Calculated properties

AlGaRaO4 (P321, No. 150) by r2SCAN => n-type DOS effective mass 0.38 m₀, effective density of states in the conduction band at 300 K 5.9e+18 cm^-3, energy distance from the lowest conduction band to the next 1.82 eV, valence-band hole effective mass 7.9 m₀, density-of-states mass md* for holes 18 m₀, effective valence band density of states (300 K) 1.9e+21 cm^-3
Ni5V2O8(OH)4 (C2/m) by r²SCAN+U => n-type DOS effective mass 6.5 m₀, effective density of states in the conduction band at 300 K 4.2e+20 cm^-3, gap to the next-higher conduction band in the same spin channel 0.01 eV, spin splitting between the conduction band edges 0.09 eV, valence-band hole effective mass 4.5 m₀, density-of-states mass md* for holes 4.5 m₀
Ag3AsS4 (P-43n, No. 218) by r2SCAN => n-type DOS effective mass 0.23 m₀, effective density of states in the conduction band at 300 K 2.8e+18 cm^-3, energy distance from the lowest conduction band to the next 0.31 eV, valence-band hole effective mass 1.0 m₀, density-of-states mass md* for holes 3.5 m₀, effective valence band density of states (300 K) 1.6e+20 cm^-3
PaCsSb2 (R-3m, No. 166) by r²SCAN+rVV10 => n-type DOS effective mass 15 m₀, effective density of states in the conduction band at 300 K 1.4e+21 cm^-3, energy distance from the lowest conduction band to the next 0.03 eV, valence-band hole effective mass 1.3 m₀, density-of-states mass md* for holes 7.6 m₀, effective valence band density of states (300 K) 5.2e+20 cm^-3
NaGe2O6As (C2/c, No. 15) by r2SCAN => n-type DOS effective mass 1.8 m₀, effective density of states in the conduction band at 300 K 6e+19 cm^-3, energy distance from the lowest conduction band to the next 0.41 eV, valence-band hole effective mass 4.0 m₀, density-of-states mass md* for holes 6.5 m₀, effective valence band density of states (300 K) 4.1e+20 cm^-3
Cd2PCl2 (P21/c, No. 14) by r2SCAN => n-type DOS effective mass 1.0 m₀, effective density of states in the conduction band at 300 K 2.6e+19 cm^-3, energy distance from the lowest conduction band to the next 0.09 eV, valence-band hole effective mass 0.58 m₀, density-of-states mass md* for holes 1.2 m₀, effective valence band density of states (300 K) 3.4e+19 cm^-3
PbBaBr4 (P4/mmm, No. 123) by r²SCAN+rVV10 => n-type DOS effective mass 0.44 m₀, effective density of states in the conduction band at 300 K 7.4e+18 cm^-3, energy distance from the lowest conduction band to the next 1.48 eV, valence-band hole effective mass 1.2 m₀, density-of-states mass md* for holes 3.5 m₀, effective valence band density of states (300 K) 1.7e+20 cm^-3
ordered AlSb0.75As0.25 (P-43m, No. 215) by r²SCAN+rVV10 => n-type DOS effective mass 0.19 m₀, effective density of states in the conduction band at 300 K 2.1e+18 cm^-3, energy distance from the lowest conduction band to the next 0.87 eV, valence-band hole effective mass 0.41 m₀, density-of-states mass md* for holes 1.5 m₀, effective valence band density of states (300 K) 4.4e+19 cm^-3